Calculated properties

Formula, Space group, System, Functional, Remark, Calculated band gap [eV]
TiSnS4, -, two-dimensional (2D) nanosheet, PBE, doubtful: the gap is so narrow that the bands may be crossed or inverted, 0.09
Zn2SnHfO6, R3, -, mBJ, -, 4.20
LuFe6Ge3Si3, P-6m2, +2.4% strain applied along the [0001] axis, PBE, -, 0.00
Mg6CoNi2, P2, "+2% (001) biaxial strain, out-of-plane dimension fixed", PBE, -, 0.00